- ZrO₂ (polar orthorhombic, No. 29) doped with La on 6.25% of cation sites and H on 3.12% of anion sites, zero stress, single Zr₃₀La₂O₆₂H₂ SQS, homogeneous polarization switching via the tetragonal phase: LDA (remark: the same calculation in r2SCAN+rVV10 missed its lab check; real films switch at far lower fields) intrinsic switching field from the maximum slope of the energy path, forward 9.1 MV/cm, intrinsic coercive field for backward switching, from the steepest slope of the energy path 4.9 MV/cm
- polar o-ZrO₂ co-doped on the cation sublattice with Mg (3.12%) and Mo (3.12%), zero external stress, single Zr₃₀MgMoO₆₄ SQS cell, concerted ferroelectric switching by O migration across the cation layers via Pbcm: r2SCAN (remark: the same calculation in r2SCAN+rVV10 missed its lab check; real films switch at far lower fields) intrinsic switching field from the maximum slope of the energy path, forward 14.4 MV/cm, intrinsic coercive field for backward switching, from the steepest slope of the energy path 14.4 MV/cm
- wurtzite GaN co-doped with Mg (16.7% of cation sites) and Ti (16.7% of cation sites), +2% biaxially strained (0001) film, disorder represented by a single Ga₃₂Mg₈Ti₈N₄₈ SQS, concerted polarization flip through the flat-layered hexagonal structure: r2SCAN (remark: the same calculation in r2SCAN+rVV10 missed its lab check; real films switch at far lower fields) intrinsic switching field from the maximum slope of the energy path, forward 21.6 MV/cm, intrinsic coercive field for backward switching, from the steepest slope of the energy path 21.8 MV/cm
- GaN (wurtzite), In content 16.7% of cation sites, 0% biaxially strained (0001) film, disorder represented by a single Ga₄₀In₈N₄₈ SQS, concerted polarization flip through the flat-layered hexagonal structure: r2SCAN (remark: the same calculation in r2SCAN+rVV10 missed its lab check; real films switch at far lower fields) intrinsic switching field from the maximum slope of the energy path, forward 43.4 MV/cm, intrinsic coercive field for backward switching, from the steepest slope of the energy path 43.4 MV/cm
- polar orthorhombic (Pca21) Hf0.25Zr0.75O2 with Mg on 3.12% of the cation sites and compensating vacancies on 1.56% of the O sites, stress-free, one quasi-random Zr24Hf7MgO63 cell, uniform polarization reversal with oxygen crossing the cation planes, through Pbcm: r2SCAN (remark: the same calculation in r2SCAN+rVV10 missed its lab check; real films switch at far lower fields) intrinsic switching field from the maximum slope of the energy path, forward 15.1 MV/cm, intrinsic coercive field for backward switching, from the steepest slope of the energy path 15.2 MV/cm
- vacancy-compensated Lu-doped Pca2₁ ZrO₂, Lu on 6.25% of cation sites and vacancies on 1.56% of O sites, (111)-oriented film at 0% epitaxial strain, biaxial, one Zr₃₀Lu₂O₆₃ special quasirandom structure, uniform switching in which polar layers become spacers and vice versa: r2SCAN (remark: the same calculation in r2SCAN+rVV10 missed its lab check; real films switch at far lower fields) intrinsic switching field from the maximum slope of the energy path, forward 8.0 MV/cm, intrinsic coercive field for backward switching, from the steepest slope of the energy path 6.9 MV/cm
- vacancy-compensated Tb-doped Pca2₁ Hf₀.₅Zr₀.₅O₂, Tb on 6.25% of cation sites and vacancies on 1.56% of O sites, zero external stress, single Hf₁₅Zr₁₅Tb₂O₆₃ SQS cell, concerted ferroelectric switching by O migration across the cation layers via Pbcm: r2SCAN (remark: the same calculation in r2SCAN+rVV10 missed its lab check; real films switch at far lower fields) intrinsic switching field from the maximum slope of the energy path, forward 17.8 MV/cm, intrinsic coercive field for backward switching, from the steepest slope of the energy path 16.9 MV/cm
- o-ZrO₂ (Pca2₁, polar), 0% biaxially strained (101) film, homogeneous polarization reversal along the T-phase path: PBEsol (remark: the same calculation in r2SCAN+rVV10 missed its lab check; real films switch at far lower fields) intrinsic switching field from the maximum slope of the energy path, forward 11.1 MV/cm, intrinsic coercive field for backward switching, from the steepest slope of the energy path 11.0 MV/cm
- ZnO (wurtzite), Cd content 25% of cation sites, 0% biaxially strained (0001) film, disorder represented by a single Zn₃₆Cd₁₂O₄₈ SQS, concerted polarization flip through the flat-layered hexagonal structure: LDA (remark: the same calculation in r2SCAN+rVV10 missed its lab check; real films switch at far lower fields) intrinsic switching field from the maximum slope of the energy path, forward 33.4 MV/cm, intrinsic coercive field for backward switching, from the steepest slope of the energy path 32.8 MV/cm
- wurtzite BeO with Zn on 16.7% of the cation sites, stress-free, one quasi-random Be40Zn8O48 cell, uniform polarization reversal through the layered hexagonal structure: LDA (remark: the same calculation in r2SCAN+rVV10 missed its lab check; real films switch at far lower fields) intrinsic switching field from the maximum slope of the energy path, forward 44.8 MV/cm, intrinsic coercive field for backward switching, from the steepest slope of the energy path 45.4 MV/cm
- vacancy-compensated Sc-doped Pca2₁ HfO₂, Sc on 12.5% of cation sites and vacancies on 3.12% of O sites, (001)-oriented film at +2% epitaxial strain, biaxial, one Hf₂₈Sc₄O₆₂ special quasirandom structure, uniform switching in which polar layers become spacers and vice versa: PBEsol (remark: the same calculation in r2SCAN+rVV10 missed its lab check; real films switch at far lower fields) intrinsic switching field from the maximum slope of the energy path, forward 22.6 MV/cm, intrinsic coercive field for backward switching, from the steepest slope of the energy path 15.9 MV/cm
- Mg-substituted polar orthorhombic HfO₂ with Mg on 3.12% of cation sites, having compensating vacancies on 1.56% and uncompensated vacancies on 1.56% of its O sites, zero external stress, single Hf₃₁MgO₆₂ SQS cell, concerted ferroelectric switching by O migration across the cation layers via Pbcm: r2SCAN+rVV10 (remark: this method missed its lab check; real films switch at far lower fields) intrinsic switching field from the maximum slope of the energy path, forward 17.0 MV/cm, intrinsic coercive field for backward switching, from the steepest slope of the energy path 16.8 MV/cm